ZrTi3Re8 (P3m1) by AM05 (remark: doubtful: it includes the strain energy of another functional's geometry) → energy of mixing from ZrRe2 and TiRe2 in the P63/mmc structure 3.486 meV/atom